{"compound": "P63/mmc InGaO3(11-20) on Imma Zn2SnO4(001) [spinel (100)]", "method": "r²SCAN+rVV10", "work of separation [J/m²]": 1.86, "shortest distance across [Å]": 2.01, "interface dipole [eV]": -0.33}
{"compound": "film of GaAs(110) on ZnGeAs2(110)", "method": "HSE06 hybrid DFT", "remark": "not checked against measurements", "valence offset (film less substrate) [eV]": -0.09, "conduction offset (film less substrate) [eV]": 0.20}
{"compound": "R-3m GaGeTe(0001) on P21/c Ba3As14(011)", "method": "r²SCAN+rVV10 with HSE06 band edges", "valence offset (film less substrate) [eV]": 0.41, "conduction offset (film less substrate) [eV]": -0.55}
{"compound": "Ti3Ge(110)/Ti(0001) interface", "method": "r²SCAN+rVV10", "work of separation [J/m²]": 3.77, "shortest distance across [Å]": 2.65, "contact potential [eV]": -0.92}
{"compound": "In0.5625Al0.4375P/GaAs on GaAs(001)", "method": "HSE06 + SOC", "electron barrier from the first layer into the second [eV]": -0.217, "hole barrier from the first layer into the second [eV]": -0.682, "calculated first layer's gap [eV]": 2.203, "calculated second layer's gap [eV]": 1.304}
{"compound": "Al0.625Ga0.375P/Al0.1875Ga0.8125P on Al0.1875Ga0.8125P(001)", "method": "HSE06 + SOC", "electron barrier from the first layer into the second [eV]": 0.283, "hole barrier from the first layer into the second [eV]": -0.255, "calculated first layer's gap [eV]": 2.215, "calculated second layer's gap [eV]": 2.242}
{"compound": "rock salt-structured LiCl(001) with a Ta(110) overlayer", "method": "r²SCAN+rVV10", "spacing [Å]": 2.02}
{"compound": "CuBS2(103)/BaAgSb(0001) interface", "method": "r²SCAN+rVV10", "work of separation [J/m²]": 1.26, "shortest distance across [Å]": 2.55, "interface dipole [eV]": 2.84}
{"compound": "Pd/SiGe(110) metal-semiconductor junction", "method": "r²SCAN with HSE06 band edges", "electron barrier [eV]": 0.76, "hole barrier [eV]": 0.28}
{"compound": "B_Si at the NiSi(100)/Si(111) interface", "system": "2D concentration of 1.3×10¹⁴ atoms per cm²", "method": "r2SCAN meta-GGA", "remark": "a nearly equal site gives another shift; the contact is strongly strained; an idealized interface; this method failed its lab check", "energy relative to the main interface site (in place of Si, in the interior of Si) [eV]": 0.60, "energy relative to the main interface site (in place of Si, in the sixth atomic layer of Si) [eV]": 0.31, "energy relative to the main interface site (in place of Si, in the third atomic layer of Si) [eV]": 0.01, "energy relative to the main interface site (in place of Si, in the second atomic layer of Si) [eV]": 0.01, "energy relative to the main interface site (in place of Si, in the first atomic layer of Si) [eV]": 0.00, "energy relative to the main interface site (in place of Si, in the interior of NiSi) [eV]": 1.10}
{"compound": "P41212 MgAs4(100) on P4mm BaTiO3(110)", "method": "r²SCAN+rVV10 with HSE06 band edges", "valence offset (film less substrate) [eV]": 2.77, "conduction offset (film less substrate) [eV]": 0.89}
{"compound": "In(101) on ThO2(110) (fluorite structure)", "method": "r²SCAN+rVV10", "spacing [Å]": 2.77}
{"compound": "TiGe2(111)/ZnCl2(100) interface", "method": "r²SCAN+rVV10", "remark": "this method failed a lab check: work of separation", "work of separation [J/m²]": 0.50}
{"compound": "Nb3Pd gate electrode on amorphous Al2O3", "method": "r2SCAN meta-GGA", "remark": "a learned potential made the glass; this method failed a lab check: effective work function on HfO₂", "effective work function [eV]": 4.096}
{"compound": "ScIn3/β-Ga2O3(001) metal-semiconductor junction", "method": "r²SCAN with HSE06 band edges", "remark": "this method failed its lab check", "electron barrier [eV]": -0.04, "hole barrier [eV]": 4.23}
{"compound": "FePt(101)/RbPrSe2(10-14) interface", "method": "r²SCAN+rVV10", "shortest distance across [Å]": 2.47, "interface dipole [eV]": 1.61}